[DFT-PBEsol] ScZr2InN in P4/mmm, neutral In vacancy, 30 atoms/cell: near-Fermi-level density of states (DOS, window half-width ≈ 0.4 eV) = 0.624 states/eV per atom
[vdW-DF2] LaZn5Ga7 in C2, neutral O interstitial, 26-atom cell: near-Fermi-level density of states (DOS, window half-width ≈ 0.4 eV) = 0.366 states/eV per atom
[DFT-r2SCAN] V6AlSn in Pm-3, neutral Al vacancy, 32 atoms/cell: near-Fermi-level density of states (DOS, window half-width ≈ 0.4 eV) = 1.232 states/eV per atom
[DFT-r2SCAN] orthorhombic tungsten diphosphide, Li incorporated on the W sublattice, sublattice concentration 1/12: near-Fermi-level density of states (DOS, window half-width ≈ 0.4 eV) = 0.204 states/eV per atom
[DFT-r2SCAN] TiMnRh2 in P4/mmm: near-Fermi-level density of states (DOS, window half-width ≈ 0.4 eV) = 0.295 states/eV per atom, spin polarization around the Fermi energy = 8.93 %, largest on-site spin moment = 4.139 μB
[WC] Au4In3Sb in Pmm2: near-Fermi-level density of states (DOS, window half-width ≈ 0.4 eV) = 0.346 states/eV per atom
[DFT-PBEsol] TaW2N3 in P3m1, O incorporated on the N sublattice (site 3 of 6), sublattice concentration 1/24: near-Fermi-level density of states (DOS, window half-width ≈ 0.4 eV) = 0.614 states/eV per atom
[DFT-HSE06] SiSn in Fmmm: near-Fermi-level density of states (DOS, window half-width ≈ 0.4 eV) = 0.043 states/eV per atom